Calculations on a gain peak (mostly the O-H stretch of weakly hydrogen-bonded OH bonded to Si and Sn) in the infrared difference spectrum (after less before, reacting groups only, field normal to the surface, 20 cm-1 line width) of the step Sn-O-H* + HfCl4 → Sn-O-HfCl3* + HCl (earlier: SnCl4 binds at O-H and loses Cl as HCl, then H2O replaces the grafted group's Cl with OH, releasing HCl (three times)) on (101) surface of α-cristobalite SiO2 with 4.9 Q³ silanols/nm² (1.6 nm² surface cell) with r2SCAN+rVV10 (remark: not checked against measurements; the product may have lower forms) yield an infrared intensity gained (per cell, as that of one line of the same height) of 2.5 km/mol.